crystal & symmetry & method & result \\
\hline
SrCaF4 & P4/mmm & r2SCAN meta-GGA & energy above hull 16 meV/atom; cohesive energy 5.46 eV/atom; density 3.81 g/cm³ \\
C$_3$H$_{12}$B$_5$NO$_{10}$ & #2 & r2SCAN+rVV10 & field gradient Vzz (N) 2.22 ×10²¹ V/m²; field gradient's asymmetry (N) 0.54; quadrupole coupling size (N) 1.10 MHz; highest NQR line (N) 0.972 MHz \\
Ba$_5$Pb$_3$ & #140 & r2SCAN meta-GGA & calculated band gap with spin-orbit coupling 0.00 eV \\
KTl$_2$PaI$_8$ & #10 & r2SCAN+rVV10 & volume 47.6 Å³ per atom \\
GdHfF$_7$ & #4 & r2SCAN meta-GGA & sizes of spin moments (with spin-orbit coupling, Gd) 6.81 μB \\
matlockite-type EuOCl & - & r2SCAN meta-GGA & magnetisation 1.31 T; spin polarisation at Fermi level 100 % \\
BiNiCrO$_5$ & #2 & r2SCAN+U & elastic constant (C45) 20.6 GPa; elastic constant (C46) 1.3 GPa; elastic constant (C56) 6.3 GPa \\
SrB$_6$ & #221 & r2SCAN meta-GGA & mean Bader basin volume (Sr) 16.7 Å³; mean Bader basin volume (B) 9.5 Å³ \\